First-principles data

LaSb3O9 (No. 63) was studied in r²SCAN, where its maximum polar-mode LO frequency ω_LO equals 859 1/cm.

NiAs-type MnSe was studied in r²SCAN and HSE06, where its maximum polar-mode LO frequency ω_LO equals 237 1/cm.

the strontium manganese titanium oxide Sr2MnTiO5 (No. 46) was studied in r²SCAN+U and HSE06, where its maximum polar-mode LO frequency ω_LO equals 674 1/cm.

Within r²SCAN, SnSr2Se3F2 (No. 62) is found to have a maximum polar-mode LO frequency ω_LO of 341 1/cm.

K2HAsO4·6H2O (No. 9) was studied in r²SCAN, where its maximum polar-mode LO frequency ω_LO equals 3579 1/cm.

Within r²SCAN and HSE06, the potassium samarium iridium oxide K2Sm2IrO7 (No. 167) is found to have a maximum polar-mode LO frequency ω_LO of 692 1/cm.

the nickel aluminum oxide NiAl2O4 (No. 74) was studied in r²SCAN+U and HSE06, where its maximum polar-mode LO frequency ω_LO equals 870 1/cm.

CoFeAlO4 (P4122) was studied in r²SCAN+U and HSE06, where its maximum polar-mode LO frequency ω_LO equals 737 1/cm.

the yttrium aluminum oxide YAlO3 (No. 62) was studied in r²SCAN, where its maximum polar-mode LO frequency ω_LO equals 762 1/cm.

reidite (ZrSiO4) was studied in r²SCAN, where its maximum polar-mode LO frequency ω_LO equals 1023 1/cm.

the rubidium cadmium chloride Rb4CdCl6 (No. 167) was studied in r²SCAN and r²SCAN+rVV10, where its maximum polar-mode LO frequency ω_LO equals 212 1/cm.

Within r²SCAN+U and HSE06, Mn3Fe(PO4)4 (Pm) is found to have a maximum polar-mode LO frequency ω_LO of 1221 1/cm.

the strontium palladium titanium oxide Sr4PdTi3O12 (No. 2) was studied in r²SCAN, where its maximum polar-mode LO frequency ω_LO equals 760 1/cm.

Within r²SCAN+U and HSE06, Fe2Ba2As4O11 (No. 140) is found to have a maximum polar-mode LO frequency ω_LO of 896 1/cm.

the barium strontium gallium oxide BaSrGa4O8 (No. 44) was studied in r²SCAN, where its maximum polar-mode LO frequency ω_LO equals 819 1/cm.

Within r²SCAN, tetragonal SnF2 is found to have a maximum polar-mode LO frequency ω_LO of 507 1/cm.

ordered Sr0.75Ca0.25Se (No. 123) was studied in r²SCAN and r²SCAN+rVV10, where its maximum polar-mode LO frequency ω_LO equals 234 1/cm.

BaB4O7 (No. 31) was studied in r²SCAN, where its maximum polar-mode LO frequency ω_LO equals 1346 1/cm.

Within r²SCAN, the strontium calcium chromium oxide SrCaCr2O8 (No. 119) is found to have a maximum polar-mode LO frequency ω_LO of 1022 1/cm.

the cesium mercury fluoride Cs2HgF4 (No. 139) was studied in r²SCAN, where its maximum polar-mode LO frequency ω_LO equals 383 1/cm.

Within r²SCAN+U and HSE06, hausmannite (Mn3O4) is found to have a maximum polar-mode LO frequency ω_LO of 705 1/cm.

Within r²SCAN and r²SCAN+rVV10, ordered MgTe0.8Se0.2 (No. 156) is found to have a maximum polar-mode LO frequency ω_LO of 319 1/cm.

Within r²SCAN and PBEsol+U, Er3BeCrS7 (P63) is found to have a maximum polar-mode LO frequency ω_LO of 554 1/cm.

Within r²SCAN, Bi6ZrO8(PO4)2 (C2) is found to have a maximum polar-mode LO frequency ω_LO of 1164 1/cm.